α-quartz SiO₂(0001) with 9.7 geminal silanols per nm² after substituting Cl for 6.3 OH per nm², one impact of a neutral 25 eV Ar atom, incident along the normal, on a line that passes 1.52 Å from Cl 0.7 Å above the top and 1.33 Å from O 2.2 Å below the top, slab at 0 K, depths below the host's highest atom, negative above it by r²SCAN molecular dynamics (remark: one trajectory, not a mean) -> ΔE_pot at 478.9 fs 4.75 eV, ΔE_pot at 519.4 fs 4.51 eV, ΔE_pot at 559.9 fs 3.91 eV